Q: What does r2SCAN give for a neutral Cu vacancy (site 2 of 3) in PtCu5 (Cmmm) (36-atom cell, Pt-rich)?
A: The formation energy is 1.15 eV.